{"formula": "amorphous In-Zn-O with In:Zn = 1:1", "case": "O atom (bonded to 3 In and 1 Zn; 3.89 Å from the defect) at interstitial H (charge -1; as H on metal; nearest metals In at 1.8 Å, In at 1.9 Å, Zn at 2.9 Å, Zn at 3.0 Å and Zn at 3.2 Å)", "xc": "LAK on r2SCAN geometries", "remark": "such values missed their lab check; a learned potential made the glass; usually not the lowest form at this charge", "¹⁷O NMR quadrupolar coupling parameter C_Q [MHz]": 2.62}